How well do first-principles methods describe KCd4V3O12 (Cc)?

Density: calculated: r2SCAN 4.94 g/cm³ | experiment: 4.95 g/cm³ (distorted scheelite type, single crystal)